{"compound": "cubic GaAs", "space_group": "F-43m", "system": "interstitial nickel at the 90° Shockley partial with an gallium core, Burgers vector 1/6⟨112⟩, line along ⟨110⟩, glide plane (111), core structure: glide set, with the double-period reconstruction, one defect per 16.0 Å of line", "method": "HSE06 on r2SCAN geometries", "remark": "not checked against measurements; includes the potential of a charged line, which depends on the cell", "transition level above the bulk valence band (+2/+1, at the core) [eV]": 0.51}